Computed values

With rev-vdW-DF2//r²SCAN+rVV10, we obtain for the reaction MoF6 → MoF5* + F* at a full inhibitor layer of ethanol (bound by EtOH → C2H5O* + ½ H2; 6.7 per nm²) on W(110) (clean surface) (slab cell with a surface area of 1.48 nm²) (remark: not checked against measurements; from a constrained structure, not a true saddle; the top may be a constrained point on the way into the layer) a saddle-point energy relative to the isolated reactants of -0.56 eV and an increase in TS energy caused by the inhibitor, relative to the uninhibited surface, each at its best site of 2.05 eV.
With transition-state theory on HSE06-D3(BJ)//r²SCAN+rVV10, we obtain for the reaction Hf(NMe2)4 → HfC8H24N4(H)* (in which the surface's O-H bond parts, with what it took from the surface in brackets; Hf(NMe2)4 = tetrakis(dimethylamido)hafnium) at a full inhibitor layer of phenylphosphonic acid (bound by PhPO3H2 + OH* → PC6H5O3* + H* + H2O; 3.3 per nm²), less one molecule per cell, on amorphous HfO2 with 6.7 OH/nm² (10 Pa gas pressure, 1.19 nm² cell) (remark: not checked against measurements; from a constrained structure, not a true saddle; one patch of a glass that a learned potential made; the top may be a constrained point on the way into the layer; with estimated vibrations) a log10 of the forward rate constant from the adsorbed state (s⁻¹) at 250 °C of 2.3.
With transition-state theory on optB88-vdW//r²SCAN+rVV10, we obtain for the reaction ZrCp(NMe2)3 → Zr(C5H5)(NMe2)2* + NMe2* (ZrCp(NMe2)3 = (cyclopentadienyl)tris(dimethylamido)zirconium) at a full inhibitor layer of aniline (bound by aniline → C6H6N* + ½ H2; 4.5 per nm²) on bare TiN(100) surface (10 Pa gas pressure, 1.78 nm² cell) (remark: not checked against measurements; from a constrained structure, not a true saddle; its electronic state is in doubt; the inhibitors move aside, over an unknown barrier; with estimated vibrations) an Arrhenius parameter Ea for the rate constant from the adsorbed state at 250 °C of 4.87 eV and a log10 of the forward rate constant from the adsorbed state (s⁻¹) at 250 °C of -38.9.
With rev-vdW-DF2//r²SCAN+rVV10, we obtain for the reaction O-H* + SiH2I2 → O-SiH2I* + HI at a full inhibitor layer of (dimethylamino)trimethylsilane (bound by SiMe3(NMe2) + H* → SiC3H9* + C2H7N; 2.8 per nm²), less one molecule per cell, on amorphous SiO2 with 4.1 OH/nm² (slab cell with a surface area of 1.45 nm²) (remark: not checked against measurements; from a constrained structure, not a true saddle; one patch of a glass that a learned potential made; the slab has a lower form) a saddle-point energy relative to the isolated reactants of 0.48 eV, an activation barrier from the adsorbed state of 0.96 eV and an increase in TS energy caused by the inhibitor, relative to the uninhibited surface, each at its best site of 0.23 eV.
Calculations on (1-ethyl-1,4-cyclohexadiene)(ethylbenzene)ruthenium adsorbed on a full inhibitor layer of 3-hexyne (bound by hexyne → C6H9* + ½ H2; 2.7 per nm²) on bare Cu(111) (1.48 nm² cell, gas at 10 Pa) with transition-state theory on r²SCAN+rVV10 (remark: not checked against measurements; with estimated vibrations) yield a log10 of the fractional coverage of physisorbed or chemisorbed intact molecules in equilibrium with the gas at 250 °C, not counting reactions of -9.1.
With RPBE//r²SCAN+rVV10, we obtain for the reaction Ir(MeCp)(chd) → C12H14Ir* + H* (by C-H scission; Ir(MeCp)(chd) = (1,3-cyclohexadiene)(methylcyclopentadienyl)iridium) on Ru(0001) (clean surface) (slab cell with a surface area of 1.01 nm²) (remark: r2SCAN+rVV10 missed its lab check on barriers; a higher saddle may lie on the way; crowded by its periodic images; the adsorbed molecule has a nearly broken bond) an activation barrier from the adsorbed state of 0.50 eV.